optPBE-vdW predicts that NiAs-type IrSb(11-20) (6.0 Å thick) (remark: doubtful: it includes the strain energy of another functional's geometry) has a specific surface energy of 1.2 J m-2. DFT-PBEsol gives the (010) surface of NaPSe3 (space group C2/m) (7.7 Å film) a specific surface energy of 0.2 J m-2. DFT-HSE06 gives Au<sub>6</sub>RuHf<sub>2</sub>(001) (space group C2/m, monoclinic) (12.4 Å thick) (remark: doubtful: it includes the strain energy of another functional's geometry) a specific surface energy of 1.5 J m-2. rSCAN predicts that SrRbSb(100) (space group P4/nmm, tetragonal) (8.4 Å thick) (remark: doubtful: it includes the strain energy of another functional's geometry) has a specific surface energy of 0.4 J m-2. r²SCAN+rVV10 predicts that CrSc<sub>2</sub>H<sub>6</sub>(111) (space group Fm-3m, cubic) (7.5 Å thick) (remark: doubtful: it includes the strain energy of another functional's geometry) has a specific surface energy of 1.2 J m-2. N12 gives the (100) surface of TaNbIn (space group I4mm) (5.2 Å film) (remark: doubtful: it includes the strain energy of another functional's geometry) a specific surface energy of 2.3 J m-2. TM gives RhIr<sub>2</sub>Fe(100) (space group I4/mmm, tetragonal) (7.6 Å thick) (remark: doubtful: it includes the strain energy of another functional's geometry) a specific surface energy of 3.3 J m-2. SevenNet-0 (machine-learned potential) predicts that the (001) surface of Hf4NO (space group P21/c) (14.0 Å film) has a specific surface energy of 1.8 J m-2. HSE12s gives PtCuSb(010) (space group Cmce, orthorhombic) (12.0 Å thick) (remark: doubtful: it includes the strain energy of another functional's geometry) a specific surface energy of 1.0 J m-2. PBEsol+D3 gives ordered CaSe<sub>0.8</sub>Te<sub>0.2</sub>(001) (space group I4/m, tetragonal) (6.0 Å thick) (remark: doubtful: it includes the strain energy of another functional's geometry) a specific surface energy of 0.6 J m-2. rev-vdW-DF2 gives Ag<sub>2</sub>CaSiSe<sub>4</sub>(100) (space group I222, orthorhombic) (3.5 Å thick) (remark: doubtful: it includes the strain energy of another functional's geometry) a specific surface energy of 0.3 J m-2. DFT-PBEsol predicts that Ga<sub>2</sub>Pd<sub>2</sub>La(100) (space group P4/nmm, tetragonal) (4.4 Å thick) has a specific surface energy of 1.2 J m-2. PET-MAD-S 1.6 (machine-learned potential) predicts that SnPd<sub>2</sub>Ca(100) (space group Pmmn, orthorhombic) (11.4 Å thick) has a specific surface energy of 1.1 J m-2. optB88-vdW gives ordered Cd<sub>0.8</sub>Hg<sub>0.2</sub>S<sub>0.8</sub>Se<sub>0.2</sub>(010) (space group Imm2, orthorhombic) (8.3 Å thick) (remark: doubtful: it includes the strain energy of another functional's geometry) a specific surface energy of 0.5 J m-2. HSE12s predicts that Y<sub>6</sub>AsSe<sub>5</sub>(010) (space group C2/m, monoclinic) (18.1 Å thick) (remark: doubtful: it includes the strain energy of another functional's geometry) has a specific surface energy of 0.9 J m-2. DFT-r2SCAN predicts that ordered Mg<sub>2.5</sub>Zn<sub>0.5</sub>Cu<sub>2</sub>(101) (space group P4/mmm, tetragonal) (9.2 Å thick) has a specific surface energy of 1.2 J m-2.